Simulation summary

crystal, symmetry, case, theory, remark, result
scandium monosilicide, Cmcm, 0.2 atomic percent excess scandium, r2SCAN + transition-state theory with r2SCAN vibrations, this method missed its lab check on diffusion in compounds; a lower path may exist, "local Arrhenius slope −k_B ∂ln D/∂(1/T) at 300 °C for net-transport, non-tracer D of whole formula units along c 1.97 eV; log10[D_f.u. (cm² s⁻¹)] for net mass transport, not tracer diffusion, at 100 °C, ∥ c -30.1; log10[D_f.u. (cm² s⁻¹)] for net mass transport, not tracer diffusion, at 300 °C, ∥ c -20.8; log10[D_f.u. (cm² s⁻¹)] for net mass transport, not tracer diffusion, at 400 °C, ∥ c -18.3; D_0 for net transport of whole formula units (not tracer), ∥ c 0.0003 cm²/s; pressure-derived activation volume V_a of the formula-unit mass-transport diffusivity (non-tracer), along [001] 0.29 atomic volumes"
Al5W, P6_322, 0.2 atomic percent excess aluminum, RPBE + transition-state theory with r2SCAN vibrations, the same calculation in r2SCAN missed its lab check on diffusion in compounds; a lower path may exist, "local Arrhenius slope −k_B ∂ln D/∂(1/T) at 300 °C for net-transport, non-tracer D of whole formula units along c 4.72 eV; log10[D_f.u. (cm² s⁻¹)] for net mass transport, not tracer diffusion, at 100 °C, ∥ c -65.0; log10[D_f.u. (cm² s⁻¹)] for net mass transport, not tracer diffusion, at 300 °C, ∥ c -42.8; log10[D_f.u. (cm² s⁻¹)] for net mass transport, not tracer diffusion, at 400 °C, ∥ c -36.6"
Ni2Al3, P-3m1, 0.2 atomic percent excess aluminum, PBEsol + transition-state theory with r2SCAN vibrations, the same calculation in r2SCAN missed its lab check on diffusion in compounds; leaves out a mechanism that could be faster; a lower path may exist, "local Arrhenius slope −k_B ∂ln D/∂(1/T) at 300 °C for net-transport, non-tracer D of whole formula units along c 2.93 eV; log10[D_f.u. (cm² s⁻¹)] for net mass transport, not tracer diffusion, at 100 °C, ∥ c -43.5; log10[D_f.u. (cm² s⁻¹)] for net mass transport, not tracer diffusion, at 300 °C, ∥ c -29.5; log10[D_f.u. (cm² s⁻¹)] for net mass transport, not tracer diffusion, at 400 °C, ∥ c -25.7"
hafnium monosilicide, Pnma, at stoichiometry, PBEsol + transition-state theory with r2SCAN vibrations, the same calculation in r2SCAN missed its lab check on diffusion in compounds; a lower path may exist, "local Arrhenius slope −k_B ∂ln D/∂(1/T) at 300 °C for net-transport, non-tracer D of whole formula units along b 5.76 eV; lg(D_∥b/(cm²/s)) for net, non-tracer transport of complete formula units, T = 100 °C -77.6; lg(D_∥b/(cm²/s)) for net, non-tracer transport of complete formula units, T = 300 °C -50.5; lg(D_∥b/(cm²/s)) for net, non-tracer transport of complete formula units, T = 400 °C -42.9"
ditantalum silicide, I4/mcm, 0.2 atomic percent excess silicon, RPBE + transition-state theory with r2SCAN vibrations, the same calculation in r2SCAN missed its lab check on diffusion in compounds; a lower path may exist, "local Arrhenius slope −k_B ∂ln D/∂(1/T) at 300 °C for net-transport, non-tracer D of whole formula units along c 4.19 eV; log10[D_f.u. (cm² s⁻¹)] for net mass transport, not tracer diffusion, at 100 °C, ∥ c -60.7; log10[D_f.u. (cm² s⁻¹)] for net mass transport, not tracer diffusion, at 300 °C, ∥ c -40.9; log10[D_f.u. (cm² s⁻¹)] for net mass transport, not tracer diffusion, at 400 °C, ∥ c -35.4"
rhodium monosilicide, P2_13, 0.2 atomic percent excess silicon, PBEsol + transition-state theory with r2SCAN vibrations, the same calculation in r2SCAN missed its lab check on diffusion in compounds; a lower path may exist, "activation energy for net-transport (non-tracer) diffusion of whole formula units at 300 °C 3.33 eV; lg(D/(cm²/s)) for net, non-tracer transport of entire formula units, T = 100 °C -44.0; lg(D/(cm²/s)) for net, non-tracer transport of entire formula units, T = 300 °C -27.9; lg(D/(cm²/s)) for net, non-tracer transport of entire formula units, T = 400 °C -23.7"
Al8Mo3, C2/m, "stoichiometric, monoclinic cell with β = 101°", RPBE + transition-state theory with r2SCAN vibrations, the same calculation in r2SCAN missed its lab check on diffusion in compounds; a lower path may exist, "local Arrhenius slope −k_B ∂ln D/∂(1/T) at 300 °C for net-transport, non-tracer D of whole formula units along b 4.08 eV; lg(D_∥b/(cm²/s)) for net, non-tracer transport of complete formula units, T = 100 °C -55.8; lg(D_∥b/(cm²/s)) for net, non-tracer transport of complete formula units, T = 300 °C -36.6; lg(D_∥b/(cm²/s)) for net, non-tracer transport of complete formula units, T = 400 °C -31.3"
Ti5Si3, P63/mcm, 0.2 at.% excess Ti, r2SCAN + transition-state theory with r2SCAN vibrations, this method missed its lab check on diffusion in compounds; uses lower magnetic states in which it wasn't relaxed; a lower path may exist, "local Arrhenius slope −k_B ∂ln D/∂(1/T) at 300 °C for net-transport, non-tracer D of whole formula units along c 3.20 eV; log10[D_f.u. (cm² s⁻¹)] for net mass transport, not tracer diffusion, at 100 °C, ∥ c -46.3; log10[D_f.u. (cm² s⁻¹)] for net mass transport, not tracer diffusion, at 300 °C, ∥ c -31.4; log10[D_f.u. (cm² s⁻¹)] for net mass transport, not tracer diffusion, at 400 °C, ∥ c -27.2; D_0 for net transport of whole formula units (not tracer), ∥ c 0.0006 cm²/s; pressure-derived activation volume V_a of the formula-unit mass-transport diffusivity (non-tracer), along [001] 0.63 atomic volumes"
LaSi2, I41/amd, stoichiometric crystal, RPBE + transition-state theory with r2SCAN vibrations, the same calculation in r2SCAN missed its lab check on diffusion in compounds; leaves out a mechanism that could be faster; a lower path may exist, "local Arrhenius slope −k_B ∂ln D/∂(1/T) at 300 °C for net-transport, non-tracer D of whole formula units within the basal plane 3.16 eV; log10[D_f.u. (cm² s⁻¹)] for net mass transport, not tracer diffusion, at 100 °C, ⊥ c -43.4; log10[D_f.u. (cm² s⁻¹)] for net mass transport, not tracer diffusion, at 300 °C, ⊥ c -28.5; log10[D_f.u. (cm² s⁻¹)] for net mass transport, not tracer diffusion, at 400 °C, ⊥ c -24.3"
Al3Nb, I4/mmm, "0.2 at.% excess Nb, D022 structure", PBEsol + transition-state theory with r2SCAN vibrations, the same calculation in r2SCAN missed its lab check on diffusion in compounds; leaves out a mechanism that could be faster; a lower path may exist, "local Arrhenius slope −k_B ∂ln D/∂(1/T) at 300 °C for net-transport, non-tracer D of whole formula units within the basal plane 2.53 eV; log10[D_f.u. (cm² s⁻¹)] for net mass transport, not tracer diffusion, at 100 °C, ⊥ c -37.7; log10[D_f.u. (cm² s⁻¹)] for net mass transport, not tracer diffusion, at 300 °C, ⊥ c -25.8; log10[D_f.u. (cm² s⁻¹)] for net mass transport, not tracer diffusion, at 400 °C, ⊥ c -22.5"
titanium disilicide, Cmcm, at stoichiometry, r2SCAN + transition-state theory with r2SCAN vibrations, this method missed its lab check on diffusion in compounds; leaves out a mechanism that could be faster; a lower path may exist, "local Arrhenius slope −k_B ∂ln D/∂(1/T) at 300 °C for net-transport, non-tracer D of whole formula units along c 4.22 eV; log10[D_f.u. (cm² s⁻¹)] for net mass transport, not tracer diffusion, at 100 °C, ∥ c -55.8; log10[D_f.u. (cm² s⁻¹)] for net mass transport, not tracer diffusion, at 300 °C, ∥ c -35.9; log10[D_f.u. (cm² s⁻¹)] for net mass transport, not tracer diffusion, at 400 °C, ∥ c -30.4; D_0 for net transport of whole formula units (not tracer), ∥ c 20 cm²/s; pressure-derived activation volume V_a of the formula-unit mass-transport diffusivity (non-tracer), along [001] 1.58 atomic volumes"
HfAl, Cmcm, 0.2 at.% excess Hf, RPBE + transition-state theory with r2SCAN vibrations, the same calculation in r2SCAN missed its lab check on diffusion in compounds; a lower path may exist, "local Arrhenius slope −k_B ∂ln D/∂(1/T) at 300 °C for net-transport, non-tracer D of whole formula units along c 2.18 eV; log10[D_f.u. (cm² s⁻¹)] for net mass transport, not tracer diffusion, at 100 °C, ∥ c -34.3; log10[D_f.u. (cm² s⁻¹)] for net mass transport, not tracer diffusion, at 300 °C, ∥ c -23.7; log10[D_f.u. (cm² s⁻¹)] for net mass transport, not tracer diffusion, at 400 °C, ∥ c -20.9"